Simulation summary

DFT (r2SCAN) gives Fe3Zn [#166] (ferromagnetic order) a heat of formation of 0.09 eV atom⁻¹.
SCAN gives Pd2B [P63/mmc] (remark: doubtful: it includes the strain energy of another functional's geometry) a heat of formation of -0.17 eV atom⁻¹.
DFT (PBEsol) predicts that HgCd5Se3Te3 [#6] has a heat of formation of -0.41 eV atom⁻¹.
rSCAN predicts that La4SnSe3 [#139] (remark: doubtful: it includes the strain energy of another functional's geometry) has a heat of formation of -1.94 eV atom⁻¹.